DFT results

With r²SCAN, we obtain for Mg1 Ni2 Ti1 (Fm$\bar{3}$m) (on the lattice of MgZrNi2) a density of states within about 0.2 eV of the Fermi level of 0.844 states/eV per atom, a mean Fermi velocity of 3.874 10⁵ m/s, a largest spin moment on one atom of 0.000 μB, a Drude plasma energy (mean over directions) of 4.860 eV and a resistivity times mean free path, ρλ (mean over directions) of 8.640 10⁻¹⁶ Ω m².

Calculations on Pt3 Ta1 (Pm$\bar{3}$m) with HSE06 yield a density of states within about 0.2 eV of the Fermi level of 0.981 states/eV per atom and a mean Fermi velocity of 3.005 10⁵ m/s.

Calculations on S1 Se1 Te2 Zr2 (Pm) with r2SCAN+rVV10 yield a density of states within about 0.2 eV of the Fermi level of 0.112 states/eV per atom.

Calculations on Co2 Rh1 Ti3 (P4/mmm) with BLYP yield a density of states within about 0.2 eV of the Fermi level of 1.214 states/eV per atom, a spin polarisation near the Fermi level of 1.34 % and a largest spin moment on one atom of 0.544 μB.

Calculations on In1 Sb1 Sn1 (P6$_{3}$mc) with LDA (remark: doubtful) yield a density of states within about 0.2 eV of the Fermi level of 0.411 states/eV per atom.

Calculations on Mg1 O4 (P2/m) with LDA yield a density of states within about 0.2 eV of the Fermi level of 0.525 states/eV per atom.

Calculations on Ba1 Ga1 Sr1 (F$\bar{4}$3m) with r²SCAN yield a density of states within about 0.2 eV of the Fermi level of 1.124 states/eV per atom, a mean Fermi velocity of 2.687 10⁵ m/s, a Drude plasma energy (mean over directions) of 2.490 eV and a resistivity times mean free path, ρλ (mean over directions) of 25.18 10⁻¹⁶ Ω m².

Calculations on As2 B4 In1 P3 (Imm2) with GGA-PBEsol yield a density of states within about 0.2 eV of the Fermi level of 0.043 states/eV per atom.

With OFR2, we obtain for Rh1 Si3 Sr1 (I4mm) a density of states within about 0.2 eV of the Fermi level of 0.364 states/eV per atom.

With WC, we obtain for Hf2AlC MAX phase (P63/mmc) a density of states within about 0.2 eV of the Fermi level of 0.290 states/eV per atom.

With r2SCAN-L, we obtain for Al1 Pd5 (C2/m) a density of states within about 0.2 eV of the Fermi level of 0.800 states/eV per atom.

Calculations on C1 Ge3 Si2 (P3m1) (+1% biaxial strain in the (10-10) plane) with SG4 yield a density of states within about 0.2 eV of the Fermi level of 0.112 states/eV per atom, an energy relative to the unstrained cell of 2.086 meV/atom and a mean in-plane stress, positive in tension of 1.914 GPa.

With SCAN+rVV10, we obtain for Ru3 Ti5 (P4/mmm) a density of states within about 0.2 eV of the Fermi level of 0.702 states/eV per atom.

Calculations on Mn1 Pb1 Pd2 (Fm$\bar{3}$m) (+2.4% biaxial strain in the (001) plane) with GGA-PBEsol yield a density of states within about 0.2 eV of the Fermi level of 0.524 states/eV per atom, a mean Fermi velocity of 5.813 10⁵ m/s, a spin polarisation near the Fermi level of -12.68 %, a largest spin moment on one atom of 4.030 μB and a mean in-plane stress, positive in tension of 0.857 GPa.

With r2SCAN+rVV10, we obtain for Hf3 Ni1 Ru2 (P4/mmm) (on the lattice of Hf3Ru2Ir) a density of states within about 0.2 eV of the Fermi level of 0.678 states/eV per atom.

With GGA-PBEsol, we obtain for Ag2 Ge1 La1 Sn1 (I4mm) a density of states within about 0.2 eV of the Fermi level of 0.246 states/eV per atom, a shear modulus (Hill average) of 40.66 GPa, a Young's modulus (Hill average) of 105.2 GPa, an elastic constant C11 of 132.1 GPa, an elastic constant C12 of 52.03 GPa and an elastic constant C13 of 66.55 GPa.